ordered Sn<sub>0.5</sub>Ge<sub>0.5</sub>Se<sub>2</sub> in C2
functional: HSE
remark: doubtful: it includes the strain energy of another functional's geometry
excess enthalpy over a mechanical mixture of I-42d GeSe<sub>2</sub> and I-42d SnSe<sub>2</sub>: -2.260 meV per atom